BaAl2Si2 [Pnma], (010) surface, 4.3 Å film
functional: WC
calculated minimum vertical band gap: 0.488 eV